First-principles data

tetragonal TiFe<sub>2</sub>Co<sub>5</sub>(100) slab (I4/mmm, No. 139), 7.7 Å thick layer by PBEsol (remark: doubtful) -> work function Φ 4.77 eV
La2Fe2P2N (C2/m), (110) surface, 10.4 Å film by rMS-RPBEl -> work function Φ 1.83 eV
Ti<sub>5</sub>Ru<sub>6</sub>As, slab model of the (001) surface, ca. 13 Å thick, in the ordered crystal's own setting, outermost Ti sites occupied by Hf by r2SCAN -> work function Φ 4.42 eV
InPd<sub>4</sub>Sb<sub>3</sub>, slab model of the (010) surface, ca. 11 Å thick, in the ordered crystal's own setting, outermost Sb sites occupied by P by HISS+SOC -> work function Φ 5.08 eV
hexagonal V<sub>4</sub>AlC<sub>2</sub>P(11-20) slab (P-6m2, No. 187), 5.9 Å thick layer by PBEsol -> work function Φ 4.13 eV
orthorhombic Y<sub>3</sub>Si(010) slab (Pnma, No. 62), 4.5 Å thick layer by PBEsol -> work function Φ 2.86 eV
tetragonal Mg<sub>2</sub>Ru<sub>2</sub>P(100) slab (P4/mbm, No. 127), 6.0 Å thick layer by r2SCAN+SOC -> work function Φ 3.63 eV
hexagonal ScRuIn(10-10) slab (P-62m, No. 189), 4.4 Å thick layer by HSE06 -> work function Φ 3.88 eV
tetragonal Zr<sub>5</sub>Ru(110) slab (P4/mmm, No. 123), 6.9 Å thick layer by EV93 -> work function Φ 3.34 eV
LaPdAuGe<sub>2</sub>, slab model of the (100) surface, ca. 9 Å thick, in the ordered crystal's own setting, outermost Au sites occupied by Cd by MS-PBEl -> work function Φ 4.01 eV
tetragonal TiTaWRu(110) slab (P4mm, No. 99), 4.4 Å thick layer by mTASK -> work function Φ 4.00 eV
TaNb2VC2 (P3m1), (11-20) surface, 7.7 Å film by r2SCAN -> work function Φ 3.42 eV